First-principles data

a learned potential, on a structure that the potential relaxed and DFT didn't run on orthorhombic WFeO3 in Cmcm finished: volume by a learned potential, on a structure that it relaxed and DFT didn't = 9.92 Å³ per atom, formation energy by a learned potential, on a structure that it relaxed and DFT didn't = -1.464 eV per atom, energy above rivals by a learned potential, on a structure that it relaxed and DFT didn't = 390 meV per atom
r²SCAN run on hexagonal Ni4Ba3O12 in P-6m2 finished: magnetic moment = 0.11 μB per atom
r²SCAN run on orthorhombic Cr2Eu4N5H3 in Pmmm finished: density = 7.74 g/cm³, energy above competing phases = 82 meV/atom, cohesive energy = 4.23 eV/atom, states at Fermi level = 0.56 per eV per atom
r2SCAN+U run on monoclinic FeNi3Li3O8 in C2/m finished: volume = 9.1 Å³ per atom
r2SCAN+rVV10 run on orthorhombic Cs2Te5 in Cmcm finished: shear modulus = 8 GPa, Young's modulus = 21 GPa
r²SCAN run on hexagonal Be4NbSi in P-6m2 finished: volume = 10.4 Å³ per atom
r²SCAN run on Fe3CuBe2Si2 in P-4m2, no spin finished: formation energy = -0.14 eV per atom
r²SCAN run on hexagonal FeHf6Te2 in P-62m (remark: the magnetic order is undecided) finished: magnetic moment = 0.07 μB per atom